Computed values

Compound  Space group  Case  Method  Result
CaCoF5  C2/m  -2% biaxial strain in the (001) plane  MACE-MPA-0 (machine-learned potential)  volume 15.1 A^3/atom
UAu4Al  F-43m  -  HSE06  calculated bandgap energy 0.00 eV
ScIn4  P21/m  -  PBEsol  ΔEf -0.25 eV per atom
Pb2ZrO2Se2  I4/mmm  +3% uniaxial strain along [110], other dimensions held  HSE06  electron effective mass 0.30 m_e